According to DFT (PBEsol), Be₂GeSiAs₄ [#82] has a calculated maximum bandgap in the neighbourhood of the Fermi energy of 0.506 eV and a calculated HOMO-LUMO gap of 0.506 eV. At the PET-OMat-S (machine-learned potential) level, substitutional tantalum on the titanium site (Ta_{Ti}) in Ba₂NbTiO₆ [#123] (site fraction 1/4) shows a substitutional energy of 0.77 eV. At the DFT (PBE) level, a neutral Na vacancy in rock-salt NaCl [Fm-3m] (32-atom cell) shows an avg. 1NN radial relaxation around the defect (+ outward, − inward) of 0.104 Å and a maximum host-atom displacement of 0.107 Å. According to MACE-MPA-0 (machine-learned potential), a neutral vacant titanium site (Vac_{Ti}) in ordered Hf₀.₅Ti₀.₅O₂ [#31] (24-site supercell, all Δμ = 0 relative to the elemental phases) has a ΔE_f of 14.93 eV.